With HSE06, we obtain for InZn2AgTe4 (I-42m) a calculated direct band gap of 1.53 eV.

Calculations on NiBaGe2 (Cmcm) with r2SCAN yield a volume of 21.8 Å³ per atom.

With an optimally tuned hybrid, we obtain for Th2S3-type titanium(III) oxide a calculated bandgap energy of 0.39 eV. In the lab, Ti2O3 (corundum, R-3c) shows a band gap of 0.2 eV (298 K).

With r2SCAN, we obtain for lithium tungstate-IV a heat of formation of -2.42 eV atom⁻¹. When Li2WO4 (trigonal, R-3) is measured, the formation enthalpy is -1604 kJ/mol.